First-principles data

With r2SCAN+rVV10, we obtain for a 3-atom Cu cluster on Si(100)-(2×1), with one NH2 and one H on each dimer, and every NH2 on the same side of the row (lowest form found, unreacted with the surface) (remark: this method missed its lab check; may include a change of the surface itself; an atom lies within the surface; rests on an intact structure that is metastable against reacting with the surface; the flat form may be barely stable, or a saddle) a formation energy per atom relative to the bulk metal of 1.25 eV and a binding energy per atom relative to free atoms (positive = bound) of 2.89 eV. Calculations on Co2 cluster on Al(111) (most stable configuration found, no reaction with the surface) with r2SCAN+rVV10 (remark: this method missed its lab check; the reference is hcp Co, though this method puts fcc lower) yield a formation energy per atom relative to the bulk metal of 1.41 eV. With r2SCAN+rVV10, we obtain for a 5-atom Pd cluster on TiN(111), with a full layer of NH in the places of the next N (lowest form found, unreacted with the surface) (remark: this method missed its lab check; this method wrongly makes the bulk metal magnetic; an idealized termination) a formation energy per atom relative to the bulk metal of 1.91 eV. With r2SCAN+rVV10, we obtain for Co_6 on θ-TaN(0001) terminated by 1 ML NH at the next N sites (most stable configuration found, no reaction with the surface) (remark: this method missed its lab check; rests on an intact structure that is metastable against reacting with the surface; the program warned about an electronic state; the slab's magnetism may be an artefact; an idealized termination; the reference is hcp Co, though this method puts fcc lower) a formation energy per atom relative to the bulk metal of 2.02 eV.